First-principles data

Formula  Case  Method  Remark  Result
uncovered (-111) face of HfO2 in the monoclinic phase  one impact of a neutral 25 eV Cl atom, perpendicular impact on a slab at 0 K, lateral offsets of 0.80 Å from O lying 1.2 Å below the uppermost host atom and 1.59 Å from Hf lying 1.2 Å below it, depth negative above that atom  r2SCAN molecular dynamics  one trajectory, not a mean  increase in potential energy at t = 0.8 fs -0.16 eV; increase in potential energy at t = 6.1 fs -0.35 eV; increase in potential energy at t = 11.5 fs -0.59 eV; increase in potential energy at t = 16.8 fs -0.18 eV; increase in potential energy at t = 22.3 fs 2.77 eV; increase in potential energy at t = 28.8 fs 11.06 eV
clean (111) surface of copper  one impact of a neutral 15 eV Ar atom, incidence: normal, aim offset: 0.1 Å from center of widest top-layer gap, impact parameters: 1.36 Å (Cu, top) and 1.47 Å (Cu, top), slab: 0 K, depth origin: highest host atom (negative = above)  r2SCAN molecular dynamics  one trajectory, not a mean  increase in potential energy at t = 1.3 fs -0.03 eV; increase in potential energy at t = 8.9 fs 0.01 eV; increase in potential energy at t = 16.6 fs 0.35 eV; increase in potential energy at t = 24.5 fs 1.82 eV; increase in potential energy at t = 33.3 fs 6.57 eV; increase in potential energy at t = 37.8 fs 9.30 eV
bare Pt(111)  one impact of a neutral 6.8 eV Xe atom, incident at 45° from the normal, on a line that passes 0.89 Å from Pt at the top and 1.11 Å from Pt at the top, slab at 0 K, depths below the host's highest atom, negative above it  r2SCAN molecular dynamics  one trajectory, not a mean  increase in potential energy at t = 1.3 fs -0.06 eV; increase in potential energy at t = 24 fs -0.10 eV; increase in potential energy at t = 44.4 fs -0.12 eV; increase in potential energy at t = 64.8 fs 0.00 eV; increase in potential energy at t = 85.6 fs 0.45 eV; increase in potential energy at t = 107.9 fs 2.23 eV
amorphous SiO2 with 4.1 Si-CH3 per nm²  recoil ejection of O from the surface, kick along the outward normal to the O atom, which has 2 O-Si bonds to the surface and lies 1.86 Å below the highest atom, 1.45 nm² cell at 0 K, one trajectory after a recoil of 10.5 eV  r2SCAN molecular dynamics  a learned potential made the glass  increase in potential energy at t = 4.95 fs 2.19 eV; increase in potential energy at t = 11.02 fs 5.67 eV; increase in potential energy at t = 19.48 fs 8.06 eV; increase in potential energy at t = 31.48 fs 8.68 eV; increase in potential energy at t = 47.98 fs 9.07 eV; increase in potential energy at t = 65.98 fs 9.19 eV
(100)-oriented Si slab with a 2×1 reconstruction and every dimer atom singly terminated by Br  one impact of a neutral 25 eV Ar atom, incident along the normal, on a line that passes 0.93 Å from Br 2.1 Å above the top and 0.70 Å from Si at the top, slab at 0 K, depths below the host's highest atom, negative above it  r2SCAN molecular dynamics  one trajectory, not a mean  increase in potential energy at t = 38.5 fs 2.77 eV; increase in potential energy at t = 47.4 fs 2.21 eV; increase in potential energy at t = 69.7 fs 10.49 eV; increase in potential energy at t = 97.2 fs 6.51 eV; increase in potential energy at t = 117.9 fs 10.00 eV; increase in potential energy at t = 159.9 fs 12.81 eV
clean (100) surface of tungsten  one impact of a neutral 15 eV He atom, θ = 0° from the surface normal, impact parameter b = 0.42 Å (W, top layer) and 1.76 Å (W, depth 1.5 Å), T_slab = 0 K, depth = 0 at the topmost host atom, negative above  r2SCAN molecular dynamics  one trajectory, not a mean  increase in potential energy at t = 14.7 fs 1.20 eV; increase in potential energy at t = 17.3 fs 0.57 eV; increase in potential energy at t = 19.8 fs 0.25 eV; increase in potential energy at t = 22.3 fs 0.14 eV; increase in potential energy at t = 24.8 fs 0.13 eV; increase in potential energy at t = 27.3 fs 0.15 eV
H-terminated Si0.5Ge0.5(100)-(2×1) (one H per dimer atom) after addition of 0.8 HCl per nm²  recoil ejection of SiH2 from the surface, T = 0 K, supercell area 1.22 nm², one trajectory following a 6.202 eV outward normal recoil of the whole SiH2 species, with its Si atom 1.84 Å deeper than the topmost atom and 2 Si–Si bonds to the surface  r2SCAN molecular dynamics  -  increase in potential energy at t = 153.81 fs 5.31 eV; increase in potential energy at t = 197.81 fs 5.23 eV
(0001) face of graphite  one impact of a neutral 14 eV Ar atom, incident axis tilted 60° from the surface normal, two top-layer C atoms 1.38 and 1.31 Å off axis, slab T = 0 K, depth from the top host atom (+ below, − above)  r2SCAN molecular dynamics  one trajectory, not a mean  increase in potential energy at t = 43.9 fs 2.67 eV; increase in potential energy at t = 51.4 fs 2.70 eV; increase in potential energy at t = 70.5 fs 2.71 eV; increase in potential energy at t = 89.8 fs 2.57 eV; increase in potential energy at t = 118.5 fs 2.58 eV; increase in potential energy at t = 137.7 fs 2.04 eV
rearranged configuration of F- and NH-bearing amorphous Si3N4  one impact of a neutral 25 eV Ar atom, perpendicular impact on a slab at 0 K, lateral offsets of 0.33 Å from H lying 1.0 Å below the uppermost host atom and 0.78 Å from N lying 1.8 Å below it, depth negative above that atom  r2SCAN molecular dynamics  the total energy wasn't well conserved; one trajectory, not a mean; a learned potential made the glass  increase in potential energy at t = 37.5 fs 11.12 eV; increase in potential energy at t = 49.7 fs 8.96 eV; increase in potential energy at t = 82 fs 15.14 eV; increase in potential energy at t = 161.3 fs 11.17 eV; increase in potential energy at t = 227.8 fs 8.49 eV; increase in potential energy at t = 271.7 fs 7.25 eV
monolayer of MoS2, then modified (S replaced by O: 2.9 per nm²)  recoil ejection of MoO from the surface, kick along the outward normal to the group MoO as a whole with ligands that it shared with its neighbours, which has 4 Mo-S, 1 Mo-O and 2 O-Mo bonds to the surface and whose Mo lies 1.66 Å below the highest atom, 1.40 nm² cell at 0 K, one trajectory after a recoil of 19.29 eV  r2SCAN molecular dynamics  -  increase in potential energy at t = 95.3 fs 12.81 eV; increase in potential energy at t = 118.99 fs 13.37 eV; increase in potential energy at t = 144.76 fs 12.83 eV; increase in potential energy at t = 183.36 fs 12.77 eV; increase in potential energy at t = 220.67 fs 13.24 eV
initially bare TiN(100), then modified (N replaced by 2 O: 2.8 per nm²)  recoil ejection of TiO from the surface, kick along the outward normal to the group TiO as a whole, which has 3 Ti-N and 2 Ti-O bonds to the surface and whose Ti lies 1.64 Å below the highest atom, 0.71 nm² cell at 0 K, one trajectory after a recoil of 6.981 eV  r2SCAN molecular dynamics  -  increase in potential energy at t = 152.31 fs 6.10 eV